Crystal  Space group  Theory  Calculated electronic band gap [eV]
B4 N4 O2 Ti1  P-1  HSE  1.70
Al1 Be2 Cu1 Te4  Pmn2<sub>1</sub>  HSE06 with spin-orbit coupling  1.99
In2 Se7 Y4  C2/m  HSE  1.20
V3Re2Os2Al  I4/mmm  r²SCAN  0.00
Ca8 H16 O15 Te1  Cm  HSE  4.32
SnPBr  I41/a  HSE  1.55
Ga3 Ni9 Y5  P3m1  r²SCAN  0.00
Ga3AlP4  P-43m  r²SCAN  1.88
barium zinc orthosilicate (BaZnSiO<sub>4</sub>)  P6<sub>3</sub>  HSE  5.47
Cr3 Cu2 Ir1 Se8  P4<sub>3</sub>32  r²SCAN  0.00
B5 Sc3 Si1  Imma  r²SCAN  0.00
B3 Cs1 Mg4 N6  P2<sub>1</sub>/c  r²SCAN  2.91